formula	system	functional	remark	mean effective coordination number of Ce	mean bond length of Ce [Å]	mean Bader charge of Ce [e]	mean change in the bond vectors far from the dopants [Å]
isolated slab with 6 metal-atom layers built from bulk ferroelectric Pca21 ZrO2 in the (100) orientation	polar axis along c, 1 × 2 lateral supercell, bare slab, 1 Ce_Zr substitutionals per 51 Å² cell, dopants in the second cation layer	r2SCAN+rVV10	not checked against measurements	6.7	2.268	2.40	0.02